Computed values

| formula | symmetry | method | mean atomic volume [Å³ per atom] |
|---|---|---|---|
| CsZnInCl6 | P312 | r²SCAN | 31.7 |